Formula  Symmetry  Theory  Result
ZnAuSc2  P4/mmm, #123  r²SCAN  current spin polarization P (majority minus minority) 0.00 %; ħω_p (minimum over directions) 2.93 eV; maximum plasma frequency over all directions 4.91 eV; resistivity–MFP product 19.7 10⁻¹⁶ Ω m²; ρ_0λ along the optimal transport axis 12.4 10⁻¹⁶ Ω m²; (ρλ)_max (worst axis) 27.8 10⁻¹⁶ Ω m²
Nb3SnK2O9  P3m1, #156  r²SCAN  current spin polarization P (majority minus minority) 0.00 %; ħω_p (minimum over directions) 2.97 eV; maximum plasma frequency over all directions 3.18 eV; resistivity–MFP product 25.7 10⁻¹⁶ Ω m²; ρ_0λ along the optimal transport axis 24.9 10⁻¹⁶ Ω m²; (ρλ)_max (worst axis) 27.5 10⁻¹⁶ Ω m²
Ni20Ti3P6  Fm-3m, #225  GGA-PBEsol  current spin polarization P (majority minus minority) 0.00 %
Nb2S  P4/mmm, #123  r²SCAN  current spin polarization P (majority minus minority) 0.00 %; ħω_p (minimum over directions) 1.75 eV; maximum plasma frequency over all directions 4.04 eV; resistivity–MFP product 18.1 10⁻¹⁶ Ω m²; ρ_0λ along the optimal transport axis 13.5 10⁻¹⁶ Ω m²; (ρλ)_max (worst axis) 56.6 10⁻¹⁶ Ω m²
Ta2WOs  Fm-3m  r²SCAN  current spin polarization P (majority minus minority) 0.00 %; ħω_p (minimum over directions) 3.75 eV; maximum plasma frequency over all directions 3.75 eV; resistivity–MFP product 23.7 10⁻¹⁶ Ω m²; ρ_0λ along the optimal transport axis 23.7 10⁻¹⁶ Ω m²; (ρλ)_max (worst axis) 23.7 10⁻¹⁶ Ω m²
Nb2Hf2Sr3KO12  P-4m2, #115  r²SCAN  current spin polarization P (majority minus minority) 0.00 %; ħω_p (minimum over directions) 2.48 eV; maximum plasma frequency over all directions 2.54 eV; resistivity–MFP product 31.6 10⁻¹⁶ Ω m²; ρ_0λ along the optimal transport axis 31.3 10⁻¹⁶ Ω m²; (ρλ)_max (worst axis) 32.1 10⁻¹⁶ Ω m²
Zn2HgAg2  I4/mmm, #139  r²SCAN+rVV10  current spin polarization P (majority minus minority) 0.00 %; √⟨v_F²⟩ 13.68 10⁵ m/s; ħω_p (minimum over directions) 7.35 eV; resistivity–MFP product 11.0 10⁻¹⁶ Ω m²; ρ_0λ along the optimal transport axis 10.3 10⁻¹⁶ Ω m²; (ρλ)_max (worst axis) 12.8 10⁻¹⁶ Ω m²
Zr2HfSrN4  R-3m, #166  r²SCAN  current spin polarization P (majority minus minority) 0.00 %; ħω_p (minimum over directions) 4.44 eV; maximum plasma frequency over all directions 4.80 eV; resistivity–MFP product 17.4 10⁻¹⁶ Ω m²; ρ_0λ along the optimal transport axis 15.9 10⁻¹⁶ Ω m²; (ρλ)_max (worst axis) 21.5 10⁻¹⁶ Ω m²
Zn2GaAl  R-3m  r²SCAN+rVV10  current spin polarization P (majority minus minority) 0.00 %; √⟨v_F²⟩ 13.16 10⁵ m/s; ħω_p (minimum over directions) 9.43 eV; resistivity–MFP product 7.5 10⁻¹⁶ Ω m²; ρ_0λ along the optimal transport axis 7.4 10⁻¹⁶ Ω m²; (ρλ)_max (worst axis) 7.6 10⁻¹⁶ Ω m²